| crystal | space group | case | functional | remark | result |
|---|---|---|---|---|---|
| short-circuited TiN(110)/Hf0.5Zr0.5O2(001)/TiN(110) capacitor with a ferroelectric Pca2_1 film | - | 8-cation-layer ordered-alloy film, NaCl-type TiN coherently strained to it, single domain, atomically abrupt interfaces, cubic fluorite as the polarization reference | PBEsol on r²SCAN+rVV10 geometries | not checked against measurements | out-of-plane electric field Ez inside the film (negative if antiparallel to P) -7.4 MV/cm |
| unsupported 8-cation-layer (011) slab cleaved from ferroelectric o-HfO2 (Pca21) | - | polarized along c, with OH⁻ and H⁺ bound to the positive and negative surfaces respectively, each at a coverage of 1 per 37 Å² | one-shot HSE06 on r²SCAN+rVV10 orbitals and geometries | not checked against measurements; the bare film is only metastable | reaction energy relative to the bare film per pair of charges added to the surfaces, with uptake of H2O (negative if favorable) -2.773 eV |
| the reaction Ru(CH2CHCHCH2)(PhEt)* → Ru(PhEt)* + CH2CHCHCH2* on Ru(0001) precovered with 7.5 CO per nm² | - | 1.59 nm² cell, PhEt: ethylbenzene | harmonic transition-state theory on r²SCAN+rVV10//rev-vdW-DF2 | the same calculation in rev-vdW-DF2 missed its lab check on clean surfaces' barriers; an adsorbate's ring lies on the surface, and has nearly left its metal; an adsorbed state may be short-lived; a lower path may have been missed; only an estimate, as no saddle converged; may be too fast, as any rise to the separated fragments isn't counted | base-10 logarithm of the forward reaction rate constant in s⁻¹ at 200 °C -7.5; base-10 logarithm of the forward reaction rate constant in s⁻¹ at 300 °C -3.1; base-10 logarithm of the forward reaction rate constant in s⁻¹ at 400 °C 0.0 |
| sapphire (Al2O3) | - | C_Al–Ge_Al pair, charge +1, spin 1/2, about C3 symmetry, nucleus: O with 4 Al at 1.84 to 1.97 Å, 2.57 Å from the atom with the most spin, mean of 3 alike | HSE06 hybrid DFT | - | Fermi contact hyperfine coupling a_iso of ¹⁷O -6.77 MHz; electron–nuclear dipolar coupling constant T for ¹⁷O (A∥ = A_iso + 2T) -2.75 MHz; CQ(¹⁷O) 2.49 MHz; asymmetry parameter η 0.52; net unpaired spin inside the atomic Voronoi polyhedron 0.018 electrons; integrated s spin density inside the atomic PAW sphere 0.001 electrons |
| clean Ta(110) surface | - | C atom (in C10H8Mg; bonded to H and 2 C, and to Ta of the surface; one of 2 alike) of reacted MgCp2 (split into C10H8Mg (on Ta) and 2 × H (on Ta)), coverage 0.81 × 10¹⁴ cm⁻² | r²SCAN+rVV10 | other products may be lower | C–H bond length 1.09 angstrom; d_min(C–C) 1.44 angstrom; longest C-C bond distance 1.50 angstrom; r(C_ads–Ta_surf) 2.33 angstrom; vertical position with respect to the top non-H surface atom prior to adsorption 2.5 angstrom |
| dimerized Si0.5Ge0.5(100)-(2×1) with all dimer atoms singly capped by chlorine | - | etch step (*Ge)(*Si)SiCl2 + HCl(g) → (*Ge)SiCl3 + *SiH (HCl breaking the Si-Si back bond; once the site has reacted with 1 HCl), cell area 1.22 nm² | rev-vdW-DF2//r²SCAN+rVV10 | not checked against measurements; includes the strain of a crowded layer; one random arrangement of the alloy; other bonds change too | reaction energy from separated reactants to product -0.68 eV |
| Si vacancy near the SiO2/4H-SiC interface, with SiO2 on both polar faces | - | interface 1 (SiO2 on the silicon face, (0001), of 4H-SiC), 0.7 Å into the 4H-SiC | HSE06 hybrid DFT | one site in one model; a metastable level; the defect moves or rebonds away from this site; includes a wider rearrangement of the stack; its rebonding leaves an atom further out short of a bond; a broken-symmetry spin state; this method missed its lab check | thermodynamic transition level ε(0/-1) relative to the 4H-SiC valence band maximum 2.51 eV |
| 4H-SiC | - | N_C–Si_C pair, 4H polytype, charge 0, spin 1/2, on the hexagonal site of C and the quasi-cubic site of C, about Cs symmetry, nucleus: Si with 2 C at 1.87 Å, 1 N at 1.91 Å and 1 Si at 2.17 Å, with the most spin | HSE06 hybrid DFT | this charge is never the stable one; the isotropic part lacks core polarization | ²⁹Si principal hyperfine coupling constant (smallest in magnitude) -92.9 MHz; ²⁹Si A-tensor principal component of second-largest magnitude -94.3 MHz; largest-magnitude principal value of the ²⁹Si hyperfine tensor -142 MHz |
| rock-salt MgO | - | Ga_Mg–H_i pair, q = -2, C3v | PBEsol at r²SCAN's lattice | - | H–Ga bond length at the defect (78-site supercell, single k-point) 1.710 angstrom |
| amorphous phase of In-Ga-Zn-O with 5:1:3 cation stoichiometry | - | Ga atom (with a share of the trapped electrons; neighbours O at 1.84, 1.92 and 1.98 Å; nearest metal In at 2.86 Å; 1.84 Å from the defect) at an O vacancy holding one H (charge -1; as H on metal; the missing O was bonded to 2 In, 1 Ga and 1 Zn; nearest metals Ga at 1.8 Å, In at 2.1 Å, In at 2.2 Å, Zn at 2.2 Å and In at 3.5 Å) | LAK ΔSCF on r²SCAN geometries | not checked against measurements; a learned potential made the glass; it may ionize in a larger cell; metals trap two of the electrons, and in HSE06 such forms are almost never as stable as charge +1; without the cell's charged background, about 0.2 eV higher per unit of positive charge | EB(Ga 2p) − ⟨EB(Ga 2p, defect-free film)⟩ -0.53 eV |
| elementary step HCOOH* ⟶ HCOO* + H* on a Rh(111) surface precovered with hexafluoroacetylacetonate at 1.3 nm⁻² | - | 1.57 nm² cell, hfac: hexafluoroacetylacetonate | harmonic transition-state theory on r²SCAN+rVV10//rev-vdW-DF2 | the same calculation in rev-vdW-DF2 missed its lab check on clean surfaces' barriers; any barrier to entering the layer is left out; the slab's lower magnetic state isn't used | base-10 logarithm of the reaction probability per incident gas molecule at 300 °C, if not blocked by the layer 0.0 |
| gaseous IrF(NH2) | - | name: amidofluoroiridium | G0W0@ωB97X-D3(BJ)//ωB97X-D3(BJ) | not checked against measurements; a ground state's spin is unsure | ionization energy of occupied level 1, counted from the highest, degenerate levels grouped 8.8 eV; ionization energy of occupied level 2, counted from the highest, degenerate levels grouped 9.3 eV; ionization energy of occupied level 3, counted from the highest, degenerate levels grouped 9.3 eV; ionization energy of occupied level 4, counted from the highest, degenerate levels grouped 9.8 eV; ionization energy of occupied level 5, counted from the highest, degenerate levels grouped 10.3 eV; ionization energy of occupied level 6, counted from the highest, degenerate levels grouped 12.2 eV |
| Ge dangling bond (backed by two O and one Ge) with Sb in place of the Ge near the interface of GeO2 on Ge(001) (model 2) | - | d_int = 1.2 Å (in a-GeO2, from interface #1) | HISS | one site in one model; not checked against measurements | passivation reaction energy (negative if exothermic) exchanging atoms with rhombohedral Sb and Ge (Fermi level at mid-gap of Ge) -0.21 eV |
| amorphous In-Ga oxide (In:Ga = 1:5) | - | Ga atom (bonded to 4 O; 3.21 Å from the defect) at interstitial H (charge -1; as H on metal; nearest metals Ga at 1.6 Å, Ga at 1.7 Å, Ga at 2.7 Å, Ga at 3.1 Å and Ga at 3.1 Å) | r2SCAN meta-GGA | not checked against measurements; a learned potential made the glass; usually not the lowest form at this charge; without the cell's charged background, about 0.2 eV higher per unit of positive charge; with the core hole its sign may differ | initial-state gallium 1s core-electron binding energy minus its mean value in the film without defects -0.37 eV; Ga 1s binding energy shift in the initial-state approximation, relative to the same atom without the defect -0.15 eV |
| gas-phase CuF(hfac) → CuF + hfac | - | hfac: hexafluoroacetylacetonato | r²SCAN-D4//ωB97X-D3(BJ) | not checked against measurements | D_0 3.70 eV |
| Ti2AlC | P63/mmc | germanium diffusion by exchange with a vacancy, on the Al sublattice, in a pair with one Al vacancy | RPBE on r²SCAN geometries | not checked against measurements; activation energies built on it missed their lab check | in-plane migration barrier, (001) plane 0.86 eV; highest transition-state energy among the impurity hops, referenced to the ground-state impurity–vacancy complex 0.66 eV |